Calculated properties

Crystal; Case; Functional; Remark; Log10 of the uptake rate on Ru(0001) over that on AlN (150 °C); Log10 of the uptake rate on Ru(0001) over that on AlN (250 °C); Log10 of the uptake rate on Ru(0001) over that on AlN (350 °C)
clean (0001) surface of ruthenium versus AlN(0001) with 3/4 ML of NH2 and 1/4 ML of NH3 bound atop the surface Al atoms; "initial uptake of tricarbonyl(trimethylenemethane)ruthenium after the inhibitor butanal (100 Pa; a full layer wherever it stays), precursor at 10 Pa"; transition-state theory on optB88-vdW//r2SCAN+rVV10 (no better than guessing on published processes); "r2SCAN+rVV10 missed its lab check on sticking probabilities; first steps on ideal surfaces, not a film's selectivity; this approach missed its lab check on selectivity; uptake on AlN is rough; uptake on Ru(0001) may be too high"; 7.5; 5.8; 4.6